Calculated properties

According to optB88-vdW, Ge3O4 (P21/c) (+1.5% uniaxial strain along [001]) has a strain energy per atom of 1.092 meV atom⁻¹ and a σ$_{uniaxial}$ (tensile > 0) of 1.738 GPa. According to HSE06, δ-AlLiO$_{2}$ has a calculated direct band gap of 8.361 eV.